DFT results

compound, system, functional, remark, result
surface reaction CH2CH(CH2)O_ads → CH2CHCH2_ads + O_ads on single-crystal Mo(110), -, rev-vdW-DF2, not checked against measurements, ΔE_rxn (species adsorbed separately) -1.93 eV
CCHC(C)CO(a) → CCHCC(a) + CO(a) on the ruthenium (10-11) surface, -, rev-vdW-DF2, not checked against measurements, ΔE_rxn (species adsorbed separately) -0.64 eV
OH-terminated amorphous SiO2 (4.1 OH nm⁻²), "reaction O-H* + Hf(OiPr)4 → O-Hf(OiPr)3* + iPrOH (Hf(OiPr)4 = tetraisopropoxohafnium) at a full inhibitor layer of acetic acid (bound by AcOH + OH* → C2H3O2* + H2O; 3.4 per nm²), 1.45 nm² supercell", optB88-vdW//r2SCAN+rVV10, not checked against measurements; one patch of a glass that a learned potential made; the slab has a lower form, adsorbed-product state energy with respect to the isolated reactants -1.41 eV